Computed values

We ran r2SCAN+rVV10 on Sn3Pb2Si3 (space group P3m1) (on the lattice of Sn3Ge2Si3) and found that its density of states within about 0.2 eV of the Fermi level is 0.118 states/eV per atom. When Y3Ru2In (space group #123) (under biaxial strain of +2% in the (110) plane) is calculated with r²SCAN, the density of states within about 0.2 eV of the Fermi level is 0.509 states/eV per atom, the energy relative to the unstrained cell is 6.604 meV/atom and the mean in-plane stress, positive in tension is 2.293 GPa. When MgHfZn (space group #129) is calculated with r²SCAN, the density of states within about 0.2 eV of the Fermi level is 0.513 states/eV per atom, the Drude plasma energy (mean over directions) is 4.702 eV, the Drude plasma energy (in the basal plane) is 5.156 eV, the Drude plasma energy (along c) is 3.626 eV, the resistivity times mean free path, ρλ (mean over directions) is 13.63 10⁻¹⁶ Ω m² and the resistivity times mean free path, ρλ (in the basal plane) is 11.73 10⁻¹⁶ Ω m². We ran LDA on Au2Sb (space group #194) and found that its density of states within about 0.2 eV of the Fermi level is 0.328 states/eV per atom. In the lab, Co2MnSn (Fm-3m) shows an ordered moment of 3.6 μB (L2_1, for Mn). When L21 Co2MnSn is calculated with rMS-RPBEl, the density of states within about 0.2 eV of the Fermi level is 0.386 states/eV per atom, the mean Fermi velocity is 4.977 10⁵ m/s, the spin polarisation near the Fermi level is 56.26 % and the largest spin moment on one atom is 3.344 μB. We ran LDA on Ga2Al2N3Sb (space group Cm) and found that its density of states within about 0.2 eV of the Fermi level is 0.191 states/eV per atom. We ran HSE06 on Rh3Ag2Sb (space group #164) (under biaxial strain of -1.2% in the (0001) plane) and found that its density of states within about 0.2 eV of the Fermi level is 0.518 states/eV per atom, its energy relative to the unstrained cell is 4.854 meV/atom and its mean in-plane stress, positive in tension is -4.357 GPa. We ran LDA on CoTe (space group #194) and found that its density of states within about 0.2 eV of the Fermi level is 0.746 states/eV per atom and its mean Fermi velocity is 3.920 10⁵ m/s. When TaRu2Cu (space group #119) (in the unit cell of TaRu2Pt) is calculated with r²SCAN, the density of states within about 0.2 eV of the Fermi level is 0.750 states/eV per atom, the mean Fermi velocity is 3.231 10⁵ m/s, the spin polarisation near the Fermi level is 14.09 %, the largest spin moment on one atom is 0.853 μB, the Drude plasma energy (mean over directions) is 4.197 eV and the Drude plasma energy (in the basal plane) is 4.316 eV. We ran SCAN on ScAuZnAl (space group #216) and found that its density of states within about 0.2 eV of the Fermi level is 0.266 states/eV per atom and its mean Fermi velocity is 8.917 10⁵ m/s. We ran GGA-PBEsol on LaYGa2Zn2 (space group #164) and found that its density of states within about 0.2 eV of the Fermi level is 0.548 states/eV per atom, its shear modulus (Hill average) is 53.62 GPa, its Young's modulus (Hill average) is 130.2 GPa, its elastic constant C11 is 164.2 GPa, its elastic constant C12 is 38.04 GPa and its elastic constant C13 is 48.67 GPa. When WC-type NbN (space group P-6m2) is calculated with LDA, the density of states within about 0.2 eV of the Fermi level is 0.128 states/eV per atom. When NbMo2VSi4 (space group #25) is calculated with r2SCAN+D3(BJ)+SOC, the density of states within about 0.2 eV of the Fermi level is 0.523 states/eV per atom. When Sc2RuNi (space group P4/mmm) is calculated with r²SCAN, the density of states within about 0.2 eV of the Fermi level is 0.382 states/eV per atom. We ran r2SCAN+rVV10 on Y3AlN (space group Pm-3m) and found that its density of states within about 0.2 eV of the Fermi level is 0.394 states/eV per atom. When MgTiZnGa (space group #47) is calculated with GGA-PBEsol, the density of states within about 0.2 eV of the Fermi level is 0.453 states/eV per atom, the mean Fermi velocity is 4.359 10⁵ m/s, the shear modulus (Hill average) is 62.20 GPa, the Young's modulus (Hill average) is 152.8 GPa, the Drude plasma energy (mean over directions) is 4.180 eV and the resistivity times mean free path, ρλ (mean over directions) is 14.98 10⁻¹⁶ Ω m². We ran GGA-PBEsol on LiCu3 (space group #25) and found that its density of states within about 0.2 eV of the Fermi level is 0.332 states/eV per atom, its shear modulus (Hill average) is 41.41 GPa, its Young's modulus (Hill average) is 110.5 GPa, its Drude plasma energy (mean over directions) is 7.438 eV, its resistivity times mean free path, ρλ (mean over directions) is 8.018 10⁻¹⁶ Ω m² and its Poisson's ratio (Hill average) is 0.334. When Pt2Al (space group #225) is calculated with r²SCAN, the density of states within about 0.2 eV of the Fermi level is 0.309 states/eV per atom, the mean Fermi velocity is 10.04 10⁵ m/s, the shear modulus (Hill average) is 60.08 GPa, the Young's modulus (Hill average) is 163.0 GPa, the elastic constant C11 is 297.3 GPa and the elastic constant C12 is 136.4 GPa. We ran HSE06 on Hf2ZnN (space group #166) (under biaxial strain of +1.2% in the (0001) plane) and found that its density of states within about 0.2 eV of the Fermi level is 0.281 states/eV per atom, its energy relative to the unstrained cell is 3.939 meV/atom and its mean in-plane stress, positive in tension is 3.643 GPa. We ran WC on Ni2TaAl3 (space group #65) (in the unit cell of Ti2TaAl3) and found that its density of states within about 0.2 eV of the Fermi level is 0.628 states/eV per atom. When VGeAs (space group #107) (in the unit cell of NbGeAs) is calculated with optB88-vdW, the density of states within about 0.2 eV of the Fermi level is 0.736 states/eV per atom and the mean Fermi velocity is 3.011 10⁵ m/s. We ran r²SCAN on Hf4CB3 (space group #221) and found that its density of states within about 0.2 eV of the Fermi level is 0.402 states/eV per atom. We ran GGA-PBEsol on VPd2Au (space group #123) (ε = +1.5% along [100], all other strain components zero) and found that its density of states within about 0.2 eV of the Fermi level is 0.862 states/eV per atom, its mean Fermi velocity is 4.171 10⁵ m/s, its energy relative to the unstrained cell is 3.411 meV/atom and its uniaxial stress, positive in tension is 4.677 GPa. We ran HISS on Ta5V (space group P4/mmm) (+3% uniaxial strain along [110]) and found that its density of states within about 0.2 eV of the Fermi level is 1.019 states/eV per atom, its energy relative to the unstrained cell is 6.171 meV/atom and its uniaxial stress, positive in tension is 4.204 GPa. We ran r²SCAN on Cd4Al (space group Immm) (remark: doubtful) and found that its density of states within about 0.2 eV of the Fermi level is 0.311 states/eV per atom. We ran AM05 on WCu2Ag (space group P4/mmm) (on the lattice of WPd2Ag) and found that its density of states within about 0.2 eV of the Fermi level is 0.576 states/eV per atom and its mean Fermi velocity is 4.600 10⁵ m/s. We ran HSE06 on Zr2O (space group #164) and found that its density of states within about 0.2 eV of the Fermi level is 0.240 states/eV per atom and its mean Fermi velocity is 6.773 10⁵ m/s. When ScCu2Ga4 (space group #166) is calculated with r²SCAN, the density of states within about 0.2 eV of the Fermi level is 0.263 states/eV per atom. When WCo2 (space group #227) is calculated with r2SCAN+rVV10, the density of states within about 0.2 eV of the Fermi level is 1.020 states/eV per atom, the spin polarisation near the Fermi level is -17.01 % and the largest spin moment on one atom is 1.849 μB. When NbTa2MoB4 (space group #38) is calculated with MS-PBEl, the density of states within about 0.2 eV of the Fermi level is 0.300 states/eV per atom. We ran LAK on ZrTi2Se6 (space group #164) (-3.6% [1-100] uniaxial strain) and found that its density of states within about 0.2 eV of the Fermi level is 0.145 states/eV per atom. We ran r²SCAN on Au4Pd3 (space group I4/mmm) (remark: doubtful) and found that its density of states within about 0.2 eV of the Fermi level is 0.567 states/eV per atom.